Simulation summary

When Ta5GeB2 (I4/mcm) (r2SCAN structure) is calculated with PBEsol + Boltzmann transport with a constant mean free path (remark: the same calculation in r2SCAN missed its lab check), the apparent carrier concentration from the magnitude of the mean Hall coefficient at 295 K is 1.38 ×10²² cm⁻³ and the Hall mobility at 295 K normalized to a 1 nm mean free path is 2.35 cm²/Vs.
When the aqueous cleavage of the Si-O bond of Si(OH)3-OCH3 (a cluster model of deposited SiO2) by HF (3 additional explicit water molecules, 1 M etchant, associative mechanism) is calculated with ωB97M-V/SMD//B3LYP-D4 (remark: this method missed its lab check), the ΔGRC relative to isolated reactants (T = 25 °C) is 15.9 kJ/mol, the relative Gibbs energy of TS1 (Si-F formation, 25 °C, separated reactants taken as zero) is 63.5 kJ/mol, the G(first intermediate, adduct) − G(separated reactants) at 25 °C is 37.4 kJ/mol, the G_rel of the 2nd TS (2 H transfers, T = 25 °C, zero at isolated reactants) is 44.2 kJ/mol, the relative free energy at 25 °C of the adduct formed as the second intermediate, with the sum of the isolated reactants set to zero is 16.6 kJ/mol and the Gibbs free energy of TS3 (Si-O bond cleavage) relative to the separated reactants at 25 °C is 19.3 kJ/mol.
When rock-salt MgO ((001) film at 0% biaxial strain, space group Fm-3m) is calculated with G0W0@PBEsol on r2SCAN+rVV10 geometries (remark: not checked against measurements), the computed energy gap is 7.80 eV.
We ran rev-vdW-DF2 on the reaction CH2CHCCH2* + O* → CH2CHCCH* + OH* on Mo(110) (remark: a lower path, on which other bonds change too, may exist) and found that its C-H bond length in the transition state (breaking bond) is 1.54 angstrom, its hydrogen-oxygen distance in the activated complex (bond being formed) is 1.26 angstrom, its ν‡ (magnitude of the imaginary frequency, fixed slab) is 1499 1/cm, its net atomic Bader charges summed over the adsorbate in the transition state is -2.42 e and its ZPE correction to Ea,fwd is -0.16 eV.
When gaseous Ru(CH2CHCHCH2)(PhEt) (10 Pa in 100 Pa of N2, PhEt: ethylbenzene) is calculated with unimolecular rate theory on CCSD(T)//PBE0-D3(BJ) (remark: the same calculation in ωB97M-V missed its lab check on main-group rates), the log10 of the upper limit to the total single-step unimolecular decomposition rate in s⁻¹ at 100 °C is -27.2, the log10 of the upper limit to the total single-step unimolecular decomposition rate in s⁻¹ at 200 °C is -17.3, the log10 of the upper limit to the total single-step unimolecular decomposition rate in s⁻¹ at 300 °C is -10.8, the log10 of the upper limit to the total single-step unimolecular decomposition rate in s⁻¹ at 400 °C is -6.3 and the temperature at which the maximum estimate of the total one-step unimolecular dissociation rate reaches 0.01 s⁻¹ is 530 °C.
We ran rev-vdW-DF2//r2SCAN+rVV10 on the reaction Ti* + Hacac(g) → Ti(acac)* + H* (on O) at a top Ti atom (originally bonded to 5 O) on bare rutile TiO2(110) (1.15 nm² cell) (remark: not checked against measurements; sensitive to the slab's thickness) and found that its reaction energy of the ligand's uptake is -1.86 eV.
We ran RPBE at r2SCAN's lattice on a pair made of substitutional C on the O site and interstitial F in quartz (silicon(IV) oxide) (P3221, trigonal) (charge -1, C1 symmetry, local vibrational mode: the only one, shared by the defect's F and C, in a phonon gap) (remark: its lab check passed, but had no case like this) and found that its harmonic wavenumber is 954 1/cm.
When the dissociation of adsorbed AlBrCl3 into adsorbed AlCl3 and Br on the Al/Sc-terminated Al3Sc(111) surface is calculated with rev-vdW-DF2, the Al-Br bond length in the transition state (breaking bond) is 2.53 angstrom, the ν‡ (magnitude of the imaginary frequency, fixed slab) is 80 1/cm, the net atomic Bader charges summed over the adsorbate in the transition state is -0.94 e and the ZPE correction to Ea,fwd is -0.01 eV.